First-principles data

Formula; Method; Remark; Result
free-standing 2H-WS2 monolayer with Mo at the W site; r2SCAN+rVV10; "a lower bound, as the guest's own compounds aren't counted; not checked against measurements"; "energy of formation when neutral, tungsten-rich, taking molybdenum from its bcc crystal -0.25 eV; energy of formation when neutral, sulfur-rich, taking molybdenum from its bcc crystal -2.80 eV"
Au_ad on the S-terminated surface of free-standing monolayer WSSe (Janus 2H); r2SCAN+rVV10; not checked against measurements; zero-charge defect formation energy, bulk fcc gold reservoir 2.83 eV
free-standing 2H-MoTe2 monolayer with Zn at the Mo site; rev-vdW-DF2; not checked against measurements; formation energy of the neutral defect relative to bulk hcp Zn and bulk bcc Mo 3.28 eV
single Au atom adsorbed on a free-standing 2H-MoS2 monolayer at +2% biaxial strain; DFT-HSE06; not checked against measurements; zero-charge defect formation energy, bulk fcc gold reservoir 2.46 eV